Simulation summary

crystal & symmetry & system & method & remark & result \\
\hline
C28H18P6 & P-1 & - & LDA & doubtful: it includes the strain energy of another functional's geometry & E_f 0.22 eV atom⁻¹ \\
trigonal Zn₄S₂SeTe & P3m1 & - & Stillinger-Weber (force field) & - & bulk modulus B 98 GPa \\
monoclinic Ti₄Mo₃ & Cm & - & r²SCAN & - & D(E) averaged from about 0.2 eV below to about 0.2 eV above EF 1.084 states/eV per atom \\
monoclinic C₂₂F₁₄ & C2/m & - & r2SCAN+D3(BJ) & doubtful & electron effective mass 1.40 m_e \\
tetragonal U₂PdC₂ & I4/mmm & - & HSE06 & doubtful & E_f -0.59 eV atom⁻¹ \\
trigonal Hf₂TaNbS₈ & P3m1 & - & vdW-DF2 & - & volume 23.1 Å³ per atom \\
trigonal Mg₆Ni₂Ag & P3̄m1 & on the lattice of Mg6Ir2Ag & SCAN+rVV10 & - & computed bandgap energy 0.00 eV \\
cubic TiTa₁₅ & Pm3̄m & - & PBEsol & - & lowest zone-center optical phonon frequency (negative if imaginary) 83.33 1/cm \\
tetragonal FeCo₄Sn₅ & P4/mmm & on the lattice of FeCo4Ga5 & PBEsol & - & reflectance at 589 nm 43.67 %; index of refraction at 589 nm 2.673; extinction coefficient at 589 nm 2.343; index of refraction at 193 nm 3.446; extinction coefficient at 193 nm 1.870 \\
TaMo4Se10 & P1 & at 3 GPa & GFN1-xTB (tight binding) & - & volume 18.4 Å³ per atom \\
cubic Ga₄AsBi₃ & P4̄3m & - & PBEsol & - & D(E) averaged from about 0.2 eV below to about 0.2 eV above EF 0.084 states/eV per atom; G_VRH 22.92 GPa; Young's modulus E in the Hill approximation 59.08 GPa; elastic stiffness constant C11 68.58 GPa; elastic stiffness constant C12 35.66 GPa; elastic stiffness constant C44 28.61 GPa \\
rhombohedral La₅Sc₃Sb₈ & R3̄m & - & PBEsol & - & volume 30.1 Å³ per atom \\